Calculated properties

a 4-atom Pt cluster on bare TiC(100), lowest form found, unreacted with the surface by DFT (PBEsol) (remark: the same calculation in r2SCAN+rVV10 missed its lab check; the program warned about an electronic state) → binding energy per atom against free atoms (positive if bound) 5.71 eV
Nb5 cluster on Mo(110), most stable configuration found, no reaction with the surface by DFT (PBEsol) (remark: the same calculation in r2SCAN+rVV10 missed its lab check; the program warned about an electronic state) → binding energy per atom against free atoms (positive if bound) 7.43 eV
niobium cluster (n = 4) on a bare monoclinic-phase HfO2(-111) substrate, most stable configuration found, no reaction with the surface by rev-vdW-DF2 (remark: the same calculation in r2SCAN+rVV10 missed its lab check; the program warned about an electronic state) → binding energy per atom against free atoms (positive if bound) 5.27 eV
tungsten cluster (n = 4) on a bare monoclinic-phase ZrO2(-111) substrate, most stable configuration found, no reaction with the surface by HSE06+D3(BJ)//r2SCAN+rVV10 (remark: the same calculation in r2SCAN+rVV10 missed its lab check) → binding energy per atom against free atoms (positive if bound) 5.05 eV
Fe6 cluster on freestanding monolayer MoS2 with one in 16 top S atoms missing, most stable configuration found, no reaction with the surface by HSE06+D3(BJ)//r2SCAN+rVV10 (remark: the same calculation in r2SCAN+rVV10 missed its lab check; the program warned about an electronic state) → binding energy per atom against free atoms (positive if bound) 2.58 eV
2-atom rhenium nucleus on the surface of monolayer MoTe2, most stable configuration found, no reaction with the surface by HSE06+D3(BJ)//r2SCAN+rVV10 (remark: the same calculation in r2SCAN+rVV10 missed its lab check; rests on an intact structure that is metastable against reacting with the surface) → binding energy per atom against free atoms (positive if bound) 2.68 eV
a 6-atom Sn cluster on α-cristobalite SiO2(101) with 2.4 OSiMe3 and 2.4 OH per nm², lowest form found, unreacted with the surface by HSE06+D3(BJ)//r2SCAN+rVV10 (remark: the same calculation in r2SCAN+rVV10 missed its lab check; may include a change of the surface itself) → binding energy per atom against free atoms (positive if bound) 2.77 eV
5-atom Bi cluster on Ru(0001) covered by a full monolayer of H in fcc hollow sites, most stable configuration found, no reaction with the surface by r2SCAN+rVV10 (remark: this method missed its lab check; a larger cell may hold a lower, longer shape) → binding energy per atom against free atoms (positive if bound) 2.64 eV, energy to split into adsorbed clusters of 3 and 2 atoms -1.27 eV